Si in Fd-3m, substitutional In on the Si site at the 90° Shockley partial dislocation, Burgers vector 1/6⟨112⟩, line along ⟨110⟩, glide plane (111), core structure: glide set, with the single-period reconstruction, one defect per 15.4 Å of line; r2SCAN meta-GGA (remark: this method missed its lab check); segregation energy to the dislocation with E_F at VBM + 0.08 eV, sign chosen so that positive means attraction 0.72 eV; segregation energy to the dislocation with E_F at VBM + 0.59 eV, sign chosen so that positive means attraction 0.72 eV
GaAs in F-43m, Cr on Ga's site at the Ga core of the 90° Shockley partial, Burgers vector 1/6⟨112⟩, line along ⟨110⟩, glide plane (111), core structure: glide set, with the double-period reconstruction, one defect per 16.0 Å of line; r2SCAN meta-GGA (remark: this method missed its lab check in Si; includes the potential of a charged line, which depends on the cell); defect–dislocation binding energy at midgap E_F, q = +1 at the core and q = -1 in the bulk, positive for attraction 0.69 eV; binding energy to the dislocation in charge state +1 (positive = attractive) 0.82 eV; binding energy to the dislocation in charge state -1 (positive = attractive) 0.47 eV
SiC in P63mc, B on C's site at the Si core of the basal 90° Shockley partial, 4H polytype, Burgers vector 1/3⟨1-100⟩, line along ⟨11-20⟩, glide plane (0001), core structure: glide set, with the double-period reconstruction, one defect per 12.3 Å of line; dielectric-dependent r²SCAN hybrid on r²SCAN geometries (remark: the same calculation in r2SCAN missed its lab check in Si); binding energy to the dislocation in charge state -1 (positive = attractive) 0.97 eV